Relaxed structures from a DFT study of an adatom of Ga on free-standing monolayer 2H-MoS2

They can include metastable forms and reference structures, such as a clean host or a free molecule. Learned potentials proposed many of the starting structures, and made any amorphous part.

A slab (GaMo36S72, charge +1), relaxed in r2SCAN+rVV10:
109
Lattice="19.0338 0 0 -9.5169 16.4837 0 0 0 19" pbc="T T F"
S 9.518 1.832 6.949
S 7.932 4.578 6.948
S 11.103 4.579 6.948
S 6.346 7.324 6.949
S 9.517 7.324 6.948
S 12.688 7.325 6.949
S -1.587 10.073 6.95
S 1.588 10.073 6.95
S 0.001 12.822 6.949
S 0.001 1.825 6.992
S 3.175 1.832 6.968
S 6.345 1.833 6.955
S 12.69 1.833 6.955
S 15.861 1.833 6.968
S -1.589 4.572 6.964
S 1.589 4.571 6.964
S 4.76 4.577 6.955
S 14.274 4.578 6.955
S -3.174 7.324 6.952
S 0 7.32 6.954
S 3.174 7.323 6.951
S -4.761 10.073 6.952
S 4.761 10.073 6.951
S 7.932 10.071 6.955
S 11.101 10.071 6.955
S -6.352 12.821 6.964
S -3.178 12.824 6.954
S 3.178 12.824 6.954
S 6.352 12.821 6.963
S 9.517 12.817 6.969
S -7.936 15.57 6.992
S -4.763 15.574 6.964
S -1.587 15.57 6.951
S 1.588 15.57 6.951
S 4.765 15.574 6.964
S 7.937 15.57 6.991
Mo 3.183 0.012 8.531
Mo 6.349 0.002 8.513
Mo 9.518 0.001 8.506
Mo 12.686 0.002 8.513
Mo 15.853 0.012 8.531
Mo 1.602 2.75 8.531
Mo 7.934 2.749 8.507
Mo 11.101 2.749 8.507
Mo 4.767 2.751 8.519
Mo 14.269 2.752 8.518
Mo 17.433 2.75 8.531
Mo 0 5.492 8.516
Mo 3.177 5.496 8.513
Mo 6.348 5.495 8.507
Mo 9.517 5.494 8.505
Mo 12.686 5.495 8.507
Mo 15.857 5.497 8.513
Mo -1.587 8.241 8.507
Mo 1.587 8.241 8.507
Mo 4.76 8.24 8.506
Mo 7.931 8.237 8.507
Mo 11.102 8.238 8.507
Mo 14.274 8.241 8.507
Mo -3.174 10.989 8.507
Mo 0 10.989 8.505
Mo 3.174 10.989 8.507
Mo 6.345 10.984 8.513
Mo 9.516 10.979 8.519
Mo 12.688 10.984 8.513
Mo -4.761 13.737 8.516
Mo -1.586 13.738 8.507
Mo 1.587 13.738 8.507
Mo 4.762 13.738 8.516
Mo 7.936 13.721 8.531
Mo 11.098 13.721 8.531
Mo 0.001 0 8.551
S 3.194 1.843 10.087
S 6.357 1.835 10.069
S 9.518 1.832 10.063
S 12.679 1.835 10.069
S 15.841 1.844 10.087
S 0.001 1.862 10.094
S -1.594 4.593 10.075
S 1.595 4.592 10.075
S 4.768 4.586 10.069
S 7.934 4.58 10.063
S 11.1 4.58 10.063
S 14.267 4.587 10.069
S -3.175 7.33 10.065
S 0 7.329 10.065
S 3.175 7.33 10.065
S 6.346 7.324 10.063
S 9.517 7.321 10.063
S 12.688 7.325 10.063
S -4.756 10.069 10.065
S -1.585 10.074 10.062
S 1.586 10.074 10.061
S 4.756 10.069 10.064
S 7.928 10.06 10.069
S 11.105 10.061 10.069
S -6.336 12.806 10.075
S -3.169 12.819 10.065
S 0.001 12.82 10.061
S 3.17 12.819 10.065
S 6.337 12.806 10.075
S 9.517 12.795 10.087
S -7.904 15.552 10.093
S -4.742 15.568 10.075
S -1.581 15.568 10.064
S 1.582 15.568 10.064
S 4.744 15.568 10.074
S 7.905 15.552 10.093
Ga 0 0.001 12.052

A slab (GaMo36S72, charge +1), relaxed in r2SCAN+rVV10:
109
Lattice="19.0338 0 0 -9.5169 16.4837 0 0 0 19" pbc="T T F"
S 0.003 1.833 6.936
S 3.173 1.836 6.916
S 6.345 1.832 6.907
S 9.517 1.832 6.907
S 12.689 1.836 6.916
S 15.859 1.833 6.936
S -1.586 4.574 6.923
S 1.59 4.577 6.916
S 4.76 4.579 6.908
S 7.931 4.579 6.904
S 11.102 4.579 6.909
S 14.271 4.577 6.917
S -3.173 7.321 6.912
S 0.001 7.321 6.912
S 3.174 7.325 6.908
S 6.345 7.325 6.905
S 9.516 7.325 6.905
S 12.688 7.325 6.908
S -4.76 10.072 6.907
S -1.585 10.071 6.907
S 1.588 10.073 6.907
S 4.76 10.073 6.908
S 7.931 10.071 6.909
S 11.102 10.072 6.908
S -6.348 12.821 6.912
S -3.173 12.821 6.907
S 0.003 12.822 6.907
S 3.178 12.822 6.912
S 6.349 12.818 6.917
S 9.514 12.817 6.917
S -7.935 15.569 6.923
S -4.762 15.57 6.912
S -1.586 15.569 6.907
S 1.591 15.571 6.912
S 4.764 15.57 6.923
S 7.932 15.564 6.936
Mo 3.174 0.003 8.474
Mo 6.346 0.001 8.464
Mo 9.517 0.001 8.464
Mo 12.689 0.003 8.474
Mo 4.764 2.749 8.468
Mo 7.931 2.749 8.462
Mo 11.098 2.749 8.468
Mo -1.585 2.754 8.487
Mo 1.601 2.755 8.48
Mo 14.261 2.756 8.48
Mo 0.004 5.494 8.474
Mo 3.177 5.497 8.468
Mo 6.347 5.495 8.462
Mo 9.515 5.495 8.462
Mo 12.684 5.497 8.468
Mo 15.858 5.494 8.474
Mo -1.586 8.24 8.466
Mo 1.588 8.241 8.465
Mo 4.76 8.241 8.463
Mo 7.931 8.239 8.462
Mo 11.101 8.24 8.463
Mo 14.273 8.241 8.465
Mo -3.173 10.988 8.463
Mo 0.001 10.989 8.463
Mo 3.174 10.988 8.465
Mo 6.345 10.983 8.468
Mo 9.517 10.982 8.468
Mo 12.688 10.987 8.464
Mo -4.759 13.736 8.465
Mo -1.585 13.737 8.462
Mo 1.588 13.737 8.466
Mo 4.762 13.734 8.474
Mo 7.931 13.719 8.48
Mo 11.102 13.733 8.474
Mo -9.51 16.48 8.487
Mo 6.34 16.48 8.487
S 0.011 1.837 10.039
S 3.19 1.835 10.03
S 6.35 1.832 10.021
S 9.512 1.832 10.021
S 12.673 1.835 10.03
S 15.852 1.837 10.039
S -1.586 4.592 10.036
S 1.598 4.591 10.03
S 4.766 4.583 10.022
S 7.931 4.579 10.019
S 11.096 4.582 10.023
S 14.263 4.591 10.031
S -3.175 7.331 10.023
S 0.002 7.331 10.023
S 3.176 7.33 10.021
S 6.346 7.325 10.019
S 9.515 7.324 10.019
S 12.685 7.33 10.022
S -4.758 10.073 10.02
S -1.586 10.074 10.019
S 1.586 10.073 10.02
S 4.757 10.068 10.021
S 7.931 10.064 10.023
S 11.105 10.067 10.021
S -6.341 12.815 10.023
S -3.171 12.82 10.019
S 0 12.82 10.019
S 3.17 12.817 10.023
S 6.34 12.804 10.031
S 9.522 12.803 10.03
S -7.919 15.561 10.036
S -4.753 15.567 10.023
S -1.586 15.567 10.019
S 1.582 15.568 10.023
S 4.748 15.561 10.036
S 7.931 15.556 10.04
Ga 17.45 0.916 12.096

A slab (GaMo36S72, net moment 1 μB), relaxed in r2SCAN+rVV10:
109
Lattice="19.0338 0 0 -9.5169 16.4837 0 0 0 19" pbc="T T F"
S 0.002 1.832 7.031
S 3.179 1.833 7.006
S 6.349 1.832 6.999
S 9.518 1.833 6.994
S 12.688 1.833 6.998
S 15.859 1.835 7.005
S -1.59 4.576 7.004
S 1.592 4.575 7.005
S 4.762 4.58 6.999
S 7.932 4.578 6.993
S 11.103 4.579 6.993
S 14.273 4.58 6.998
S -3.172 7.326 6.995
S 0 7.324 6.998
S 3.173 7.326 6.995
S 6.347 7.324 6.994
S 9.517 7.325 6.994
S 12.688 7.325 6.995
S -4.759 10.073 6.996
S -1.587 10.073 6.995
S 1.587 10.073 6.995
S 4.759 10.073 6.995
S 7.931 10.069 6.999
S 11.103 10.07 6.999
S -6.35 12.818 7.005
S -3.174 12.821 6.999
S 0 12.822 6.995
S 3.175 12.822 6.998
S 6.35 12.819 7.004
S 9.517 12.815 7.005
S -7.931 15.568 7.031
S -4.759 15.573 7.005
S -1.585 15.567 6.996
S 1.587 15.568 6.995
S 4.761 15.574 7.004
S 7.934 15.569 7.031
Mo 9.518 0.001 8.55
Mo 7.935 2.749 8.55
Mo 11.101 2.749 8.55
Mo 6.349 5.495 8.549
Mo 9.517 5.494 8.548
Mo 12.686 5.496 8.55
Mo 1.587 8.242 8.55
Mo 4.76 8.241 8.549
Mo 7.932 8.237 8.55
Mo 14.274 8.241 8.55
Mo 0 10.989 8.549
Mo 3.173 10.988 8.55
Mo 1.586 13.737 8.55
Mo 0.002 0.002 8.583
Mo 3.189 0.016 8.567
Mo 6.352 0 8.554
Mo 12.684 0.001 8.553
Mo 15.847 0.018 8.566
Mo 1.611 2.752 8.567
Mo 4.768 2.751 8.558
Mo 14.269 2.752 8.558
Mo 17.426 2.753 8.566
Mo -3.176 5.5 8.553
Mo 0.001 5.494 8.556
Mo 3.177 5.499 8.553
Mo -1.587 8.243 8.55
Mo 11.102 8.237 8.55
Mo -6.342 10.983 8.554
Mo -3.172 10.988 8.551
Mo 6.342 10.983 8.553
Mo 9.516 10.98 8.558
Mo -4.759 13.736 8.557
Mo -1.585 13.736 8.551
Mo 4.76 13.737 8.556
Mo 7.938 13.714 8.566
Mo 11.096 13.714 8.567
S 3.196 1.844 10.124
S 6.357 1.833 10.108
S 9.518 1.833 10.104
S 12.679 1.834 10.107
S 15.841 1.844 10.123
S 0.002 1.869 10.123
S -1.594 4.592 10.111
S 1.596 4.592 10.111
S 4.767 4.587 10.107
S 7.934 4.579 10.104
S 11.102 4.58 10.104
S 14.268 4.587 10.107
S -3.173 7.33 10.106
S 0 7.33 10.105
S 3.174 7.33 10.105
S 6.347 7.324 10.104
S 9.517 7.323 10.104
S 12.687 7.324 10.104
S -4.755 10.069 10.106
S -1.586 10.073 10.104
S 1.587 10.073 10.104
S 4.755 10.07 10.105
S 7.927 10.061 10.108
S 11.106 10.062 10.108
S -6.338 12.806 10.111
S -3.169 12.818 10.105
S 0.001 12.82 10.104
S 3.17 12.819 10.105
S 6.338 12.806 10.111
S 9.517 12.796 10.124
S -7.899 15.549 10.122
S -4.742 15.568 10.112
S -1.581 15.566 10.106
S 1.583 15.567 10.105
S 4.745 15.57 10.11
S 7.901 15.55 10.121
Ga 9.515 16.481 12.007

A slab (GaMo36S72, net moment 1 μB), relaxed in r2SCAN+rVV10:
109
Lattice="19.0338 0 0 -9.5169 16.4837 0 0 0 19" pbc="T T F"
S -0.002 1.829 7.028
S 3.176 1.831 7.004
S 6.347 1.831 6.997
S 9.516 1.832 6.993
S 12.686 1.832 6.997
S 15.856 1.834 7.003
S -1.591 4.574 7.003
S 1.59 4.574 7.003
S 4.76 4.579 6.997
S 7.93 4.577 6.992
S 11.101 4.578 6.993
S 14.272 4.58 6.998
S -3.174 7.326 6.994
S -0.001 7.323 6.997
S 3.172 7.325 6.994
S 6.345 7.323 6.993
S 9.515 7.323 6.993
S 12.686 7.324 6.994
S -4.76 10.072 6.995
S -1.588 10.072 6.994
S 1.586 10.072 6.994
S 4.757 10.072 6.994
S 7.93 10.068 6.997
S 11.102 10.068 6.998
S -6.351 12.817 7.003
S -3.175 12.82 6.998
S -0.001 12.82 6.994
S 3.173 12.82 6.997
S 6.348 12.817 7.002
S 9.516 12.812 7.002
S -7.934 15.566 7.028
S -4.76 15.572 7.003
S -1.586 15.567 6.995
S 1.585 15.567 6.995
S 4.758 15.573 7.003
S 7.93 15.566 7.03
Mo 9.516 0 8.549
Mo 7.933 2.748 8.549
Mo 11.099 2.749 8.549
Mo 6.347 5.494 8.548
Mo 9.516 5.493 8.548
Mo 12.684 5.495 8.549
Mo -1.588 8.241 8.549
Mo 1.586 8.241 8.549
Mo 4.759 8.24 8.548
Mo 7.93 8.236 8.549
Mo 11.101 8.236 8.549
Mo 14.273 8.24 8.549
Mo -3.173 10.987 8.549
Mo -0.001 10.988 8.548
Mo 3.171 10.987 8.549
Mo -1.586 13.735 8.549
Mo 1.584 13.736 8.549
Mo 0 0 8.58
Mo 3.186 0.014 8.565
Mo 6.35 -0.001 8.552
Mo 12.682 0 8.552
Mo 15.844 0.017 8.564
Mo 4.765 2.75 8.556
Mo 1.607 2.751 8.564
Mo 14.267 2.751 8.557
Mo 17.424 2.752 8.564
Mo -3.176 5.499 8.552
Mo -0.001 5.493 8.554
Mo 3.175 5.498 8.552
Mo 6.341 10.981 8.552
Mo 9.516 10.978 8.557
Mo 12.691 10.982 8.552
Mo -4.76 13.735 8.555
Mo 4.758 13.735 8.554
Mo 7.936 13.711 8.564
Mo 11.094 13.711 8.564
S 3.193 1.841 10.12
S 6.355 1.832 10.106
S 9.516 1.832 10.103
S 12.677 1.833 10.106
S 15.839 1.843 10.122
S -0.001 1.867 10.121
S -1.595 4.591 10.109
S 1.594 4.59 10.109
S 4.765 4.586 10.106
S 7.931 4.578 10.103
S 11.1 4.579 10.103
S 14.267 4.587 10.106
S -3.175 7.329 10.104
S -0.001 7.329 10.103
S 3.173 7.329 10.104
S 6.345 7.323 10.103
S 9.515 7.322 10.103
S 12.686 7.323 10.103
S -4.757 10.069 10.105
S -1.587 10.072 10.103
S 1.585 10.072 10.103
S 4.754 10.069 10.104
S 7.926 10.06 10.106
S 11.106 10.061 10.106
S -6.339 12.805 10.109
S -3.17 12.818 10.104
S -0.001 12.819 10.103
S 3.168 12.817 10.104
S 6.336 12.805 10.109
S 9.515 12.794 10.122
S -7.902 15.547 10.12
S 7.898 15.548 10.118
S -4.744 15.568 10.109
S -1.582 15.566 10.105
S 1.581 15.566 10.105
S 4.742 15.568 10.109
Ga 9.509 16.478 12.008

A slab (GaMo36S72, charge +1), relaxed in HSE06:
109
Lattice="18.902 0 0 -9.451 16.3696 0 0 0 19" pbc="T T F"
S 3.152 1.819 6.932
S 6.301 1.82 6.918
S 9.452 1.82 6.912
S 12.603 1.821 6.918
S 15.751 1.82 6.932
S -1.577 4.541 6.927
S 1.578 4.54 6.927
S 4.727 4.546 6.918
S 7.877 4.547 6.911
S 11.026 4.547 6.911
S 14.175 4.546 6.918
S -3.151 7.274 6.914
S 0 7.27 6.917
S 3.151 7.274 6.914
S 6.302 7.275 6.912
S 9.451 7.275 6.911
S 12.6 7.275 6.912
S -4.727 10.004 6.915
S -1.576 10.004 6.913
S 1.576 10.004 6.913
S 4.727 10.004 6.915
S 7.877 10.003 6.918
S 11.025 10.003 6.918
S -6.308 12.733 6.928
S -3.155 12.735 6.918
S 0 12.734 6.913
S 3.156 12.735 6.918
S 6.308 12.734 6.927
S 9.451 12.731 6.932
S -4.73 15.466 6.928
S -1.576 15.462 6.915
S 1.577 15.462 6.915
S 4.731 15.466 6.928
S 0 1.812 6.955
S -7.881 15.463 6.956
S 7.882 15.464 6.955
Mo 0 0 8.507
Mo 3.16 0.011 8.488
Mo 6.305 0.002 8.469
Mo 9.452 0.001 8.462
Mo 12.598 0.002 8.468
Mo 15.743 0.011 8.487
Mo 1.59 2.732 8.487
Mo 4.733 2.732 8.473
Mo 7.879 2.73 8.462
Mo 11.024 2.73 8.462
Mo 14.17 2.733 8.473
Mo 17.314 2.732 8.487
Mo 0 5.455 8.472
Mo 3.155 5.459 8.468
Mo 6.304 5.457 8.462
Mo 9.451 5.456 8.459
Mo 12.599 5.458 8.462
Mo 15.748 5.459 8.468
Mo -4.727 8.184 8.461
Mo -1.576 8.185 8.462
Mo 1.576 8.184 8.462
Mo 4.727 8.184 8.461
Mo 7.876 8.182 8.462
Mo 11.026 8.182 8.462
Mo -3.151 10.913 8.462
Mo 0 10.913 8.46
Mo 3.151 10.913 8.462
Mo 6.301 10.909 8.468
Mo 9.451 10.905 8.473
Mo 12.601 10.909 8.468
Mo -4.727 13.642 8.473
Mo -1.575 13.643 8.463
Mo 1.576 13.643 8.463
Mo 4.728 13.643 8.472
Mo 7.88 13.628 8.487
Mo 11.022 13.628 8.487
S 0.001 1.848 10.04
S 3.172 1.832 10.033
S 6.312 1.823 10.016
S 9.452 1.82 10.01
S 12.591 1.823 10.016
S 15.731 1.832 10.033
S 7.879 4.549 10.009
S 11.023 4.549 10.009
S -1.583 4.562 10.022
S 1.583 4.562 10.022
S 4.734 4.555 10.016
S 14.168 4.556 10.016
S -3.152 7.281 10.012
S 0 7.28 10.012
S 3.153 7.28 10.011
S 6.302 7.275 10.01
S 9.451 7.272 10.009
S 12.6 7.275 10.01
S -4.722 10 10.012
S -1.574 10.004 10.009
S 1.575 10.004 10.009
S 4.722 9.999 10.012
S 7.873 9.992 10.016
S 11.029 9.992 10.016
S -6.292 12.717 10.023
S -3.146 12.73 10.013
S 0 12.731 10.009
S 3.147 12.73 10.013
S 6.292 12.718 10.022
S 9.451 12.707 10.033
S -7.851 15.446 10.041
S 7.851 15.446 10.041
S -4.709 15.46 10.023
S -1.569 15.46 10.012
S 1.571 15.46 10.012
S 4.71 15.46 10.023
Ga 0 0.003 12.089

A slab (GaMo36S72, charge +1), relaxed in HSE06:
109
Lattice="18.902 0 0 -9.451 16.3696 0 0 0 19" pbc="T T F"
S 0.003 1.82 6.89
S 3.15 1.824 6.873
S 6.301 1.821 6.864
S 9.452 1.82 6.865
S 12.603 1.824 6.875
S 15.749 1.821 6.891
S -1.575 4.543 6.878
S 1.579 4.545 6.874
S 4.727 4.548 6.866
S 7.876 4.548 6.863
S 11.026 4.548 6.867
S 14.173 4.545 6.875
S -3.151 7.271 6.868
S 0.001 7.271 6.867
S 3.152 7.275 6.865
S 6.302 7.275 6.863
S 9.45 7.275 6.863
S 12.6 7.274 6.865
S -4.726 10.003 6.863
S -1.574 10.002 6.862
S 1.577 10.003 6.863
S 4.727 10.003 6.865
S 7.876 10.002 6.867
S 11.025 10.003 6.865
S -6.304 12.732 6.867
S -3.151 12.733 6.862
S 0.003 12.733 6.862
S 3.155 12.733 6.868
S 6.305 12.73 6.874
S 9.447 12.729 6.874
S -7.879 15.462 6.877
S -4.728 15.463 6.867
S -1.575 15.462 6.863
S 1.579 15.463 6.868
S 4.73 15.462 6.878
S 7.876 15.457 6.891
Mo 3.152 0.003 8.421
Mo 6.302 0.001 8.412
Mo 9.451 0.001 8.413
Mo 12.601 0.003 8.422
Mo -1.574 2.735 8.433
Mo 1.588 2.736 8.429
Mo 4.73 2.731 8.417
Mo 7.876 2.73 8.412
Mo 11.022 2.73 8.418
Mo 14.165 2.736 8.431
Mo 0.003 5.457 8.422
Mo 3.155 5.459 8.417
Mo 6.303 5.457 8.412
Mo 9.45 5.457 8.413
Mo 12.597 5.459 8.418
Mo 15.749 5.457 8.422
Mo -4.727 8.185 8.413
Mo -1.575 8.184 8.413
Mo 1.577 8.185 8.413
Mo 4.727 8.184 8.412
Mo 7.876 8.183 8.413
Mo 11.025 8.184 8.413
Mo -6.301 10.911 8.413
Mo -3.15 10.913 8.41
Mo 0.001 10.913 8.41
Mo 3.151 10.912 8.413
Mo 6.3 10.908 8.418
Mo 9.452 10.908 8.418
Mo -4.726 13.642 8.413
Mo -1.575 13.642 8.41
Mo 1.577 13.642 8.413
Mo 4.728 13.639 8.422
Mo 7.877 13.627 8.43
Mo 11.025 13.638 8.421
Mo -9.445 16.366 8.433
Mo 6.296 16.366 8.433
S 0.008 1.823 9.978
S 3.167 1.822 9.97
S 6.306 1.819 9.962
S 9.446 1.819 9.962
S 12.585 1.822 9.971
S 15.746 1.823 9.978
S 7.876 4.548 9.961
S -1.575 4.561 9.974
S 1.586 4.56 9.97
S 4.732 4.551 9.964
S 11.02 4.551 9.965
S 14.166 4.56 9.972
S -3.152 7.281 9.963
S 0.002 7.281 9.963
S 3.153 7.28 9.962
S 6.302 7.275 9.961
S 9.45 7.275 9.961
S 12.599 7.28 9.963
S -4.724 10.004 9.959
S -1.575 10.005 9.958
S 1.575 10.004 9.96
S 4.723 9.999 9.962
S 7.876 9.996 9.965
S 11.029 9.999 9.962
S -6.296 12.727 9.963
S -3.149 12.731 9.958
S -0.001 12.731 9.958
S 3.147 12.728 9.963
S 6.296 12.716 9.971
S 9.457 12.716 9.971
S -7.863 15.453 9.974
S -4.72 15.459 9.962
S -1.575 15.459 9.959
S 1.57 15.459 9.963
S 4.714 15.454 9.974
S 7.877 15.452 9.978
Ga 17.327 0.909 12.138

A slab (GaMo36S72, net moment 1 μB), relaxed in HSE06:
109
Lattice="18.902 0 0 -9.451 16.3696 0 0 0 19" pbc="T T F"
S 0 1.822 7.002
S 3.157 1.822 6.975
S 6.304 1.819 6.966
S 9.451 1.82 6.96
S 12.598 1.819 6.966
S 15.746 1.822 6.976
S -1.58 4.545 6.974
S 1.58 4.545 6.974
S 4.727 4.549 6.966
S 7.876 4.547 6.959
S 11.026 4.547 6.959
S 14.175 4.549 6.966
S -3.15 7.276 6.962
S 0 7.274 6.965
S 3.15 7.276 6.962
S 6.302 7.275 6.96
S 9.451 7.275 6.959
S 12.6 7.275 6.96
S -4.724 10.003 6.962
S -1.576 10.003 6.96
S 1.576 10.003 6.96
S 4.724 10.003 6.962
S 7.875 10.001 6.966
S 11.027 10.001 6.966
S -6.305 12.729 6.974
S -3.152 12.733 6.966
S 0 12.732 6.96
S 3.152 12.733 6.966
S 6.305 12.729 6.974
S 9.451 12.725 6.976
S -7.872 15.458 7.002
S -4.725 15.465 6.974
S -1.574 15.459 6.962
S 1.574 15.459 6.962
S 4.725 15.465 6.974
S 7.872 15.458 7.002
Mo 0 -0.001 8.539
Mo 3.173 0.019 8.529
Mo 9.451 0 8.508
Mo 15.73 0.019 8.529
Mo 1.603 2.737 8.529
Mo 4.734 2.733 8.518
Mo 7.88 2.731 8.508
Mo 11.022 2.731 8.508
Mo 14.168 2.733 8.518
Mo 17.299 2.737 8.529
Mo -3.153 5.464 8.513
Mo 0 5.459 8.517
Mo 3.153 5.464 8.513
Mo 6.305 5.458 8.508
Mo 9.451 5.456 8.506
Mo 12.597 5.458 8.508
Mo -4.726 8.184 8.508
Mo -1.576 8.187 8.508
Mo 1.576 8.187 8.509
Mo 4.726 8.184 8.508
Mo 7.876 8.18 8.508
Mo 11.026 8.18 8.508
Mo -6.295 10.906 8.513
Mo -3.149 10.911 8.509
Mo 0 10.913 8.507
Mo 3.149 10.911 8.509
Mo 6.295 10.906 8.513
Mo 9.451 10.903 8.518
Mo -4.723 13.64 8.517
Mo -1.573 13.641 8.509
Mo 1.573 13.641 8.509
Mo 4.723 13.64 8.517
Mo 7.882 13.613 8.529
Mo 11.02 13.613 8.529
Mo -3.142 16.368 8.513
Mo 3.142 16.368 8.513
S 3.176 1.833 10.077
S 6.314 1.821 10.058
S 9.451 1.82 10.054
S 12.588 1.82 10.058
S 15.726 1.833 10.077
S 0 1.852 10.073
S 7.878 4.549 10.054
S 11.024 4.549 10.054
S -1.585 4.563 10.064
S 1.585 4.563 10.064
S 4.734 4.558 10.058
S 14.168 4.558 10.058
S -3.151 7.282 10.057
S 0 7.282 10.056
S 3.151 7.282 10.057
S 6.302 7.274 10.054
S 9.451 7.272 10.054
S 12.6 7.274 10.054
S -4.72 9.999 10.057
S -1.574 10.004 10.055
S 1.574 10.004 10.055
S 4.72 9.999 10.057
S 7.871 9.991 10.058
S 11.031 9.991 10.058
S -6.291 12.716 10.064
S -3.144 12.728 10.057
S 0 12.73 10.055
S 3.144 12.728 10.057
S 6.291 12.715 10.064
S 9.451 12.703 10.077
S -7.846 15.443 10.074
S 7.846 15.443 10.074
S -4.707 15.46 10.064
S -1.569 15.458 10.057
S 1.569 15.458 10.057
S 4.707 15.46 10.064
Ga 0.001 0.002 12.041

A slab (GaMo36S72, charge -1, net moment 2 μB), relaxed in r2SCAN+rVV10:
109
Lattice="19.0338 0 0 -9.5169 16.4837 0 0 0 19" pbc="T T F"
S 3.178 1.834 7.038
S 6.346 1.832 7.028
S 9.516 1.831 7.022
S 12.686 1.832 7.028
S 15.854 1.834 7.037
S -1.59 4.575 7.036
S 1.589 4.575 7.036
S 4.761 4.578 7.028
S 7.931 4.578 7.022
S 11.102 4.578 7.022
S 14.272 4.578 7.028
S -3.173 7.325 7.024
S 0 7.322 7.027
S 3.172 7.325 7.024
S 6.345 7.325 7.022
S 9.516 7.324 7.022
S 12.688 7.324 7.022
S -4.759 10.071 7.024
S -1.587 10.072 7.022
S 1.585 10.072 7.022
S 4.758 10.071 7.024
S 7.931 10.069 7.028
S 11.102 10.069 7.028
S -6.349 12.817 7.036
S -3.176 12.821 7.027
S -0.001 12.819 7.022
S 3.174 12.82 7.027
S 6.347 12.818 7.036
S 9.516 12.812 7.038
S -4.76 15.571 7.036
S -1.586 15.567 7.024
S 1.584 15.567 7.024
S 4.758 15.57 7.036
S -0.001 1.828 7.067
S -7.933 15.567 7.067
S 7.931 15.567 7.067
Mo 0 -0.001 8.614
Mo 3.191 0.019 8.597
Mo 6.351 0.001 8.581
Mo 9.516 0 8.575
Mo 12.681 0 8.581
Mo 15.841 0.018 8.596
Mo 7.934 2.748 8.576
Mo 11.098 2.748 8.576
Mo 1.613 2.752 8.597
Mo 4.768 2.752 8.587
Mo 14.265 2.751 8.586
Mo 17.419 2.753 8.597
Mo -0.001 5.496 8.585
Mo 3.177 5.498 8.581
Mo 6.348 5.496 8.576
Mo 9.517 5.493 8.574
Mo 12.685 5.496 8.576
Mo 15.856 5.499 8.581
Mo -1.586 8.242 8.576
Mo 1.585 8.242 8.576
Mo 4.759 8.239 8.576
Mo 7.93 8.236 8.576
Mo 11.103 8.236 8.576
Mo 14.273 8.24 8.575
Mo -3.172 10.988 8.576
Mo -0.001 10.988 8.574
Mo 3.17 10.987 8.576
Mo 6.342 10.98 8.581
Mo 9.516 10.977 8.587
Mo 12.691 10.98 8.581
Mo -4.757 13.733 8.584
Mo -1.586 13.734 8.576
Mo 1.584 13.733 8.576
Mo 4.755 13.733 8.585
Mo 7.937 13.707 8.596
Mo 11.095 13.707 8.597
S 6.357 1.834 10.133
S 9.516 1.831 10.128
S 12.675 1.833 10.133
S -0.001 1.872 10.15
S -1.596 4.594 10.137
S 1.594 4.594 10.137
S 4.767 4.587 10.133
S 7.934 4.579 10.128
S 11.099 4.579 10.128
S 14.265 4.586 10.133
S -3.175 7.331 10.13
S -0.001 7.33 10.13
S 3.174 7.331 10.13
S 6.345 7.324 10.129
S 9.517 7.321 10.128
S 12.688 7.324 10.129
S -4.754 10.067 10.13
S -1.585 10.073 10.128
S 1.584 10.073 10.128
S 4.753 10.067 10.129
S 7.926 10.059 10.133
S 11.106 10.059 10.133
S -6.335 12.803 10.137
S -3.168 12.816 10.13
S -0.001 12.817 10.128
S 3.166 12.816 10.13
S 6.334 12.803 10.137
S -7.896 15.545 10.15
S 7.895 15.546 10.149
S -4.741 15.566 10.137
S -1.581 15.565 10.129
S 1.579 15.565 10.129
S 4.739 15.565 10.137
S 3.197 1.845 10.152
S 15.835 1.844 10.151
S 9.516 12.79 10.151
Ga 19.032 -0.001 11.978
